DFT results

Within r2SCAN ΔSCF on r2SCAN+rVV10 geometries, an O atom (bonded to 2 Si and Ti of the surface) of reacted NO (split into N (on Si and Ti) and O (on Si and Ti)) on bare C54-TiSi2(001) (coverage 0.64 per nm²) (remark: its lab check passed, but had no case like this; the thin slab distorts; the surface is metastable, as it has a lower form; other products may be lower) is found to have an O 1s BE (vs. EF, one-point calibration to experiment) of 531.50 eV. Within ωB97X-D3(BJ), gaseous HSO2 (name: hydridodioxosulfur) is found to have a S–O interatomic distance (central atom to ligand) of 1.447 angstrom, a r(S-H) of 1.375 angstrom, a θ(H–S–O) of 106 ° and an oxygen–sulfur–oxygen angle of 123 °. The reaction SiHCl3(g) + H* → SiHCl2* + HCl(g) (exchange with a surface group; the two bonds swap partners) at a surface Si atom on Si(001) surface with a 2×1 surface unit cell and H termination (2.36 nm² cell) was studied in transition-state theory on ωB97M-V//r2SCAN+rVV10 (remark: not checked against measurements), where its log10(rate/s⁻¹) per free site from the gas at 1 Torr, 400 °C equals -11.4, its log10(rate/s⁻¹) per free site from the gas at 1 Torr, 600 °C equals -8.2, its log10(rate/s⁻¹) per free site from the gas at 1 Torr, 800 °C equals -6.2, its log10(rate/s⁻¹) per free site from the gas at 1 Torr, 1000 °C equals -4.8, its log10 of the surface reaction rate constant in s⁻¹, starting from the adsorbed state, at 400 °C equals -2.9 and its log10 of the surface reaction rate constant in s⁻¹, starting from the adsorbed state, at 600 °C equals 0.7. the gas-phase reaction WCl4 → WCl3 + Cl was studied in a collision-limit estimate on ωB97M(2)//PBE0-D3(BJ) with Lindemann falloff (remark: not checked against measurements), where its upper-limit log10 k (k in s⁻¹) at 300 °C with 100 Pa of N2 as bath gas equals -17.1. Within scalar-relativistic r2SCAN, an isolated pair of neutral Na and Sn atoms (lowest electronic state found, spin-unrestricted) is found to have a net number of unpaired electrons at 1.2 Å of 3, a net number of unpaired electrons at 1.3 Å of 3, a net number of unpaired electrons at 1.4 Å of 3, a net number of unpaired electrons at 1.5 Å of 3, a net number of unpaired electrons at 1.6 Å of 3 and a net number of unpaired electrons at 1.8 Å of 3. Within HSE06 on r2SCAN geometries, a Ga atom (bonded to 4 O; 3.04 Å from the defect) at interstitial H (charge -1; as H on metal; nearest metals Zn at 1.7 Å, In at 1.9 Å, Zn at 2.6 Å, Ga at 2.8 Å and Ga at 3.0 Å) in a-InGaZnO4 model prepared by cooling at 270 K/ps (remark: such values missed their lab check; a learned potential made the glass; usually not the lowest form at this charge) is found to have a ⁷¹Ga C_Q of 13.7 MHz. the splitting of TeF(g) into atomic tellurium and atomic fluorine was studied in ωB97M-V//ωB97X-D3(BJ) (remark: not checked against measurements), where its bond dissociation energy at 0 K equals 3.50 eV. A Ti_i center in AlSb was studied in HSE06 hybrid DFT (remark: a lower state may be missing; a charge may not be stable; this method missed its lab check on levels), where its luminescence band width at 300 K for capture of an electron by the defect with charge +2 equals 0.18 eV.